MgPSe3 (R-3) / HSE06+D3 (remark: doubtful: two programs disagree under rVV10) / electron effective mass m* 0.60 m0
ordered HfS$_{0.2}$Se$_{1.6}$Te$_{0.2}$ (Cm) / rVV10 (remark: doubtful) / electron effective mass m* 0.48 m0
ScInS$_{3}$ (P2$_{1}$/m), two-dimensional (2D) nanosheet, 2 layers / HSE06+D3 / electron effective mass m* 0.65 m0
RbSc2F7 (Cmmm) / rSCAN / electron effective mass m* 2.51 m0